Calculated properties

When isopropoxodimethylaluminium adsorbed on a full inhibitor layer of (dimethylamino)trimethylsilane (bound by SiMe3(NMe2) + H* → SiC3H9* + C2H7N; 2.8 per nm²) on amorphous SiO2 with 4.1 OH per nm² (1.45 nm² cell) is calculated with r²SCAN+rVV10 (remark: not checked against measurements; one patch of a glass that a learned potential made; the slab has a lower form), the molecular ΔE_ads (negative for binding) is -0.66 eV.
When Pd5MgP [P4/mmm] (crystal structure from r2SCAN) is calculated with HSE06 + Boltzmann transport with a constant mean free path (remark: the same calculation in r2SCAN missed its lab check; the mean Hall coefficient's sign depends on the scattering that is assumed), the initial slope dρ_H/dB of the ordinary Hall resistivity for B ∥ a at 295 K (negative if electron-like) is 5.16 ×10⁻¹⁰ m³/C, the R_H (ordinary, B → 0, B ∥ c, T = 295 K, negative if electron-like) is 0.198 ×10⁻¹⁰ m³/C and the ordinary Hall coefficient R_0 in the weak-field limit at 295 K, averaged over directions (negative for electron-like carriers) is 3.50 ×10⁻¹⁰ m³/C.
We ran rev-vdW-DF2 on r²SCAN+rVV10 geometries on single Bi atom on free-standing ML h-BN with an B-rich 5-7 tilt grain boundary (B-B bonds, misorientation 21.8°) (remark: not checked against measurements; assumes that the spin changes freely) and found that its activation energy for passing through the sheet from above, starting from the landing site is 7.16 eV and its energy barrier for penetration through the sheet from below, measured from the landing site is 7.16 eV.
When the gas-phase reaction Ti(C5Me5)(OMe)3 + H2 → TiH(OMe)3 + C5Me5H is calculated with CCSD(T)//PBE0-D3(BJ) (remark: not checked against measurements), the ΔrH(298 K) is 157.6 kJ/mol.
We ran r²SCAN + Landauer transport on aluminum at the Σ13 (431) symmetric tilt boundary about the [-111] axis in fcc copper (replacing Cu, 1.02 solute atoms per nm²) (remark: this method missed its lab check on pure metals' clean boundaries; may not be converged) and found that its impurity-induced excess boundary resistance (resistance × area) is -0.002 fΩ m², its specific resistance (resistance × area) is 0.139 fΩ m², its R̄ is 13.9 % and its Landauer conductance divided by cross-sectional area is 0.9967 ×10¹⁵ S/m².
We ran B2GP-PLYP-D3(BJ)//ωB97X-D3(BJ) on the formation of the CrBr⁺/Br⁻ ion pair in electron collisions with free CrBr2 molecules (remark: not checked against measurements) and found that its thermochemical threshold at 0 K is 8.10 eV.
We ran transition-state theory on r²SCAN+rVV10 on the reaction Hf(NMe2)4 → C8H23HfN4* + H* (by C-H scission; Hf(NMe2)4 = tetrakis(dimethylamido)hafnium) at a full inhibitor layer of benzenethiol (bound by PhSH → C6H5* + S* + ½ H2; 2.0 per nm²) on clean (110) facet of W (at a gas pressure of 10 Pa, in a 1.48 nm² simulation cell) (remark: not checked against measurements; an unconfirmed saddle; with estimated vibrations) and found that its activation energy of the reaction from the adsorbed state, from the local Arrhenius slope at 250 °C is 0.32 eV, its log10(A / s⁻¹) for the reaction from the adsorbed state at 250 °C is 8.5, its log k (base 10, k in s⁻¹) for the surface reaction from the adsorbed state at 250 °C is 5.4 and its log10 of the reaction probability at 250 °C is -5.0.
When the reaction Ru(dmbd)(CO)3 → Ru(CO)3* + dmbd* (Ru(dmbd)(CO)3 = tricarbonyl(2,3-dimethylbutadiene)ruthenium) at a full inhibitor layer of butylphosphonic acid (bound by BuPO3H2 → PC4H10O3* + ½ H2; 5.6 per nm²), less one molecule per cell, on clean (100)-oriented TiN surface (at a gas pressure of 10 Pa, in a 1.78 nm² simulation cell) is calculated with transition-state theory on optB88-vdW//r²SCAN+rVV10 (remark: not checked against measurements; a surface atom is drawn up, over an unknown barrier; from a constrained structure, not a true saddle; its electronic state is in doubt; the final products' energy is unknown; the top may be a constrained point on the way into the layer; with estimated vibrations), the log10 of the net turnover frequency in s⁻¹ at 150 °C, neglecting competing reactions is -90.7, the log10 of the net turnover frequency in s⁻¹ at 250 °C, neglecting competing reactions is -73.9 and the log10 of the net turnover frequency in s⁻¹ at 350 °C, neglecting competing reactions is -62.4.
We ran PBE0-D3(BJ)//ωB97X-D3(BJ) on the gas-phase ion-pair formation e⁻ + Rh(MeCp)(CO)2 → Rh(MeCp)(CO)⁻ + CO⁺ + e⁻ (remark: not checked against measurements) and found that its thermochemical threshold at 0 K is 14.96 eV.
We ran r²SCAN on Ti on Ta's site in amorphous Ta50C25N25 (mean over sites) (remark: a learned potential made the glass) and found that its Bader effective charge of Ti, positive for electron loss is 1.55 e, its V_Bader(Ti) is 9.4 Å³, its atomic magnetic moment of Ti is 0.0 Bohr magnetons and its d_NN of Ti is 2.05 Å.
We ran HSE06 on r²SCAN geometries on a Zn atom (neighbours O at 1.93, 1.94 and 1.97 Å; H at 1.70 and 1.83 Å; nearest metal Zn at 2.65 Å; 1.7 Å from the defect) at an O vacancy holding two H (charge +1; as two H on metals; the missing O was bonded to 1 In and 3 Zn; nearest metals Zn at 1.8 Å, Zn at 1.9 Å, Zn at 2.1 Å, In at 2.6 Å and Ga at 3.2 Å) in amorphous In-Ga-Zn-O (In:Ga:Zn = 1:1:4) (remark: a learned potential made the glass; this form is never the stable one in HSE06) and found that its s-projected atomic spin population (PAW sphere) is -0.013 electrons, its p spin population ρ_p inside the atom's PAW sphere is -0.010 electrons and its spin-up minus spin-down d occupation in the atom's PAW sphere is 0.074 electrons.
We ran ωB97M-V/SMD//B3LYP-D4 on the aqueous oxidation of the Si-Ge bond of Si(OH)3-GeH3 (a cluster model of SiGe) by H2O2 (3 further explicit waters, etchant at 1 mol/L, multistep oxidation) (remark: this method missed its lab check; the change with temperature is unreliable; ωB97M-V's barriers for Ge and SiGe are far above those from measured etch rates) and found that its activation free energy at 80 °C (largest rise from the reactants or any earlier minimum) is 108.0 kJ/mol and its base-10 logarithm of the per-bond Eyring rate in s⁻¹ at 80 °C and an etchant concentration of 1 mol L⁻¹ is -3.1.